Q: What does DFT (r2SCAN) give for RbNa$_2$Au$_3$P$_2$ in R$\bar{3}$m?
A: The high-frequency dielectric constant is 12.16.

Task: estimate the DFT (r2SCAN) result for Rb2PdBr4 in P4/mmm.
Answer: high-frequency dielectric constant 2.94

Task: estimate the DFT (r2SCAN) result for Bi$_2$ZnPdO$_6$ in C2/c.
Answer: high-frequency dielectric constant 8.47, frequency of the softest optical mode at the Brillouin-zone center 58 cm-1, maximum zone-center phonon frequency with LO-TO splitting 627 cm-1 and mean wavenumber of the polar vibrational modes 91 cm-1

Task: estimate the DFT (r2SCAN) result for sodium lanthanum oxide (NaLaO$_2$) in I4$_1$/amd.
Answer: high-frequency dielectric constant 3.64, frequency of the lowest-lying optical mode 79 cm-1, maximum zone-center phonon frequency with LO-TO splitting 556 cm-1 and Na vibrational wavenumber (in phase with its own images) 189 cm-1

Q: What does DFT (r2SCAN) give for BiC2O3 in C2/m?
A: The high-frequency dielectric constant is 4.36.

Q: What does DFT (r2SCAN) give for ScBr$_3$Cl$_2$ in C2/m?
A: The high-frequency dielectric constant is 4.27.

Q: What does DFT (r2SCAN) give for GaSe in P-6m2?
A: The high-frequency dielectric constant is 6.86.
When it is measured, the electronic permittivity is 6.71 (ε, single crystal, in the basal plane, 298 K, reflectance and transmittance).

Task: estimate the DFT (r2SCAN) result for LiBiF6 in R-3.
Answer: high-frequency dielectric constant 2.33, frequency of the softest optical mode at the Brillouin-zone center 113 cm-1 and maximum zone-center phonon frequency with LO-TO splitting 598 cm-1